DFT results

In7Pd3 (space group Im-3m, #229) by r²SCAN+rVV10 -> electronic density of states near the Fermi level (within about 0.4 eV) 0.219 states/eV per atom
Ni5Pd2Pt2 (space group C2/m, #12), (001)-oriented surface, 11.0 Å slab by optPBE-vdW -> magnetic moment per atom 0.56 μ_B/atom
Zn2CdO3 (space group P2_1, #4) by CAM-B3LYP -> calculated largest spacing between adjacent energy levels near the Fermi level 4.904 eV, calculated energy separation between the highest filled and lowest empty states 4.904 eV
Zn2Pd5Si (space group Pbam, #55), (100)-oriented surface, 10.7 Å slab by HSE12s -> E_vac − E_F 4.43 eV